DFT results

Compound, Symmetry, Functional, Bulk modulus [GPa], measured
monoclinic tantalum antimonide (TaSb2), C2/m, r2SCAN meta-GGA, 109, "bulk modulus 131.2 GPa (monoclinic, third-order Birch-Murnaghan fit, high-pressure synchrotron XRD)"
TlO(OH), R3m, r2SCAN+rVV10, 84, -
trigonal Cd2ZnTeSe2, P3m1, r2SCAN+rVV10, 53, -
orthorhombic cobalt iridium germanide (CoIrGe2), Pmn21, r2SCAN meta-GGA, 168, -
CsY2AsTe2, P-3m1, r2SCAN+rVV10, 43, -
tetragonal zirconium gallium antimonide (Zr2GaSb3), P-4m2, r2SCAN meta-GGA, 97, -
orthorhombic Mg6GeTe8, Imm2, r2SCAN+rVV10, 30, -
K2NiF4-type Ba2SnO4, -, r2SCAN+rVV10, 115, -
Y3Ge4SiBr, Pmmn, r2SCAN+rVV10, 64, -
Th4Ge3Bi, R-3m, r2SCAN+rVV10, 89, -
tetragonal palladium titanium nitride (PdTi39N40), I4/m, r2SCAN meta-GGA, 293, -
tetragonal Sr-Sc-Ru compound SrSc4Ru4, P4/nmm, r2SCAN meta-GGA, 64, -
tetragonal Rh-Cu-Cd compound Rh4CuCd5, P4/m, r2SCAN meta-GGA, 141, -
cubic K3Ge13Si4, Fd-3m, r2SCAN meta-GGA, 48, -
hexagonal scandium chromium telluride (ScCr5Te9), P6322, r2SCAN+rVV10, 58, -
TiW3, Fm-3m, r2SCAN meta-GGA, 262, -